Simulation summary

compound, symmetry, case, functional, remark, result
scheelite ZrGeO4 (101) surface, -, thickness t = 13.3 Å, DFT (PBEsol), -, specific surface energy 1.62 J/m2
monoclinic NbW2S5Te, Cm, "ultrathin sheet, 1L", DFT-LDA, -, computed electronic band gap 0.00 eV
tetragonal Nb3Al5, P4/mmm, "Ga_Al center (next to 6 Al and 6 Nb), sublattice concentration 1/20", r2SCAN-L, doubtful: it includes the strain energy of another functional's geometry, substitution energy 0.23 eV
rhombohedral ZnInAsSe, R3m, -, r2SCAN+SOC, -, orientationally averaged effective hole mass (harmonic average) 0.110 m_0
orthorhombic CaBiO2I (110) surface, Cmcm, thickness t = 5.2 Å, HSE12, -, IP 6.04 eV
monoclinic Zr2TiS4Se2, Cm, "ultrathin sheet, 1L", optB88-vdW, -, IP 6.12 eV
trigonal Mn2Rh3Ge (11-20) surface, P-3m1, thickness t = 8.5 Å, DFT (PBEsol), -, magnetic moment per atom 1.39 μB per atom
MgNi2Ga, P4/mmm, "(110) surface, 6.2 Å film", DFT (r2SCAN), doubtful, density of states within about 0.2 eV of the Fermi energy 0.695 states/eV per atom